[HSE] rutile GeO2 (P42/mnm), Co on Ge's site, charge -2, spin 3/2, about D2h symmetry, nucleus: Ge with 6 O at 1.81 to 1.96 Å, 3.4 Å from the atom with the most spin, mean of 4 alike (remark: the isotropic part lacks core polarization): smallest-magnitude principal value of the ⁷³Ge hyperfine tensor = -0.80 MHz, ⁷³Ge principal hyperfine coupling constant of intermediate magnitude = -0.89 MHz, ⁷³Ge principal hyperfine coupling constant (largest in magnitude) = -1.07 MHz
[HSE] diamond-cubic Ge (Fd-3m), Y on Ge's site, at the measured lattice, charge 0, spin 1/2, about C3v symmetry, nucleus: Ge with 4 Ge at 2.43 to 2.61 Å and 1 Y at 2.92 Å, 5.68 Å from the atom with the most spin, mean of 3 alike (remark: this charge is never the stable one; probably depends on the cell's size; sensitive to the k-mesh; the isotropic part lacks core polarization): smallest-magnitude principal value of the ⁷³Ge hyperfine tensor = -4.53 MHz, ⁷³Ge principal hyperfine coupling constant of intermediate magnitude = -4.69 MHz, ⁷³Ge principal hyperfine coupling constant (largest in magnitude) = -10.3 MHz